DFT results

Rb3Au7 in Cmmm, wavelength: 633, thickness: 10; PBEsol; color coordinate a*: -5; b*: -7; chroma C*: 8; α_sol (flat surface): 55 %; daylight transmittance at a film thickness of 10 nm: 35 %; width of the energy window where the principal components of Re ε differ in sign: 0.05 eV
Ta4In11F24 in P-1, triclinic, wavelength: 633, thickness: 10; r2SCAN+rVV10; color coordinate a*: -1; b*: -1; chroma C*: 1; α_sol (flat surface): 47 %; daylight transmittance at a film thickness of 10 nm: 53 %; width of the energy window where the principal components of Re ε differ in sign: 0.92 eV
HgCs4C16 in P-3m1, trigonal, wavelength: 633, thickness: 10; PBEsol; color coordinate a*: 34; b*: 32; chroma C*: 47; α_sol (flat surface): 56 %; daylight transmittance at a film thickness of 10 nm: 88 %; width of the energy window where the principal components of Re ε differ in sign: 0.00 eV
GaZnLi2 in F-43m, cubic, wavelength: 555, thickness: 10; PBEsol; color coordinate a*: 45; b*: -23; chroma C*: 50; α_sol (flat surface): 29 %; daylight transmittance at a film thickness of 10 nm: 75 %; width of the energy window where the principal components of Re ε differ in sign: 0.00 eV
NbAcO3 in Imma, orthorhombic, wavelength: 633, thickness: 200; PBEsol; color coordinate a*: 15; b*: 34; chroma C*: 37; α_sol (flat surface): 45 %; daylight transmittance at a film thickness of 200 nm: 0.0 %; width of the energy window where the principal components of Re ε differ in sign: 0.00 eV
Li18Cu12P13 in R3, wavelength: 633, thickness: 10; r2SCAN; color coordinate a*: 58; b*: 8; chroma C*: 58; α_sol (flat surface): 42 %; daylight transmittance at a film thickness of 10 nm: 91 %; width of the energy window where the principal components of Re ε differ in sign: 0.00 eV
LiMoO3 in R3c, wavelength: 633, thickness: 10; PBEsol; color coordinate a*: 34; b*: -16; chroma C*: 38; α_sol (flat surface): 51 %; daylight transmittance at a film thickness of 10 nm: 93 %; width of the energy window where the principal components of Re ε differ in sign: 0.00 eV
Ca2HfN2H in P-3m1, wavelength: 1550, thickness: 10; r2SCAN; color coordinate a*: -4; b*: 9; chroma C*: 10; α_sol (flat surface): 57 %; daylight transmittance at a film thickness of 10 nm: 62 %; width of the energy window where the principal components of Re ε differ in sign: 0.14 eV
MgRh4Ir4 in P-3m1; r2SCAN; color coordinate a*: 0.00; minimum plasma frequency over polarization directions: 3.90 eV; α_sol (flat surface): 19 %; −Re(ε)/Im(ε) at a wavelength of 633 nm: 1.03; spectral reflectance at 633 nm: 80 %; daylight transmittance at a film thickness of 10 nm: 12 %
ThGaN in Cmcm, orthorhombic, wavelength: 1064, thickness: 10; r2SCAN; color coordinate a*: 5; b*: -3; chroma C*: 6; α_sol (flat surface): 55 %; daylight transmittance at a film thickness of 10 nm: 50 %; width of the energy window where the principal components of Re ε differ in sign: 1.35 eV
Ta4In7F24 in P-1, triclinic, wavelength: 633, thickness: 10; r2SCAN+rVV10; color coordinate a*: -6; b*: 8; chroma C*: 10; α_sol (flat surface): 62 %; daylight transmittance at a film thickness of 10 nm: 80 %; width of the energy window where the principal components of Re ε differ in sign: 1.35 eV
IrLiSb in F-43m, cubic, wavelength: 633, thickness: 10; PBEsol; color coordinate a*: 2; b*: 2; chroma C*: 3; α_sol (flat surface): 31 %; daylight transmittance at a film thickness of 10 nm: 34 %; width of the energy window where the principal components of Re ε differ in sign: 0.00 eV